[HSE06 hybrid DFT] orthorhombic CuLaSeSrTe2 (space group Cmcm, #63): calculated band gap = 1.36 eV
[GW (G0W0@r2SCAN)] M'-HoO4Ta (remark: 4f levels left out): calculated band gap = 6.31 eV
[r2SCAN meta-GGA] tetragonal intermetallic RuRhIn2 (space group P4/mmm, #123): calculated band gap = 0.00 eV
[HSE06 hybrid DFT] orthorhombic cesium cobalt palladium selenide Cs2CoPd2Se4 (space group Fmmm, #69): calculated band gap = 1.74 eV
[r2SCAN meta-GGA] orthorhombic intermetallic MnCo3Ga2 (space group Cmmm, #65): calculated band gap = 0.00 eV
[r2SCAN meta-GGA] Li2GaAlS4 (space group I-4): calculated band gap = 3.99 eV
[HSE06 hybrid DFT] MgNi2P2 (space group I4/mmm): calculated band gap = 0.00 eV
[HSE06 hybrid DFT] monoclinic As2BiLa6P3 (space group C2/m, #12): calculated band gap = 0.00 eV
[HSE06 hybrid DFT] trigonal KO6SbTe (space group P312, #149): calculated band gap = 4.61 eV
[r2SCAN meta-GGA] PbNb2F11 (space group Ibam): calculated band gap = 0.00 eV
[HSE06 hybrid DFT] monoclinic palladium selenide Pd2Se3 (space group C2/m, #12): calculated band gap = 0.00 eV
[HSE06 hybrid DFT] SrMnGe (space group P4/nmm): calculated band gap = 0.26 eV
[GW (G0W0@r2SCAN)] hexagonal ClHOSr (space group P6_3mc, #186): calculated band gap = 8.13 eV
[r2SCAN meta-GGA] monoclinic intermetallic Hf4ZrGa (space group C2/m, #12): calculated band gap = 0.00 eV
[r2SCAN+rVV10] BaAuCmSe3 (space group Cmcm): calculated band gap = 1.65 eV
[r2SCAN meta-GGA] ScZnGa (space group Imm2): calculated band gap = 0.00 eV
[HSE06 hybrid DFT] orthorhombic cobalt uranium selenide CoUSe3 (space group Pnma, #62): calculated band gap = 0.14 eV
[HSE06 hybrid DFT] cubic barium strontium ruthenium oxide Ba2SrRuO6 (space group Fm-3m, #225): calculated band gap = 1.01 eV
[HSE06 hybrid DFT] tetragonal sodium lithium palladium fluoride NaLiPdF6 (space group P4_2nm, #102): calculated band gap = 4.34 eV
[r2SCAN+U] monoclinic sodium copper cadmium fluoride Na2CuCdF6 (space group P2_1/c, #14): calculated band gap = 2.89 eV
[r2SCAN meta-GGA] monoclinic S2Se3TeY6 (space group C2/m, #12): calculated band gap = 0.00 eV
[HSE06 hybrid DFT] monoclinic europium rhodium titanium oxide Eu2RhTiO6 (space group C2/m, #12): calculated band gap = 0.00 eV
[r2SCAN meta-GGA] hexagonal yttrium rhodium indium silicide Y3Rh9In3Si2 (space group P-62m, #189): calculated band gap = 0.00 eV
[HSE06 hybrid DFT] Co(ClO4)2 (space group R-3): calculated band gap = 4.91 eV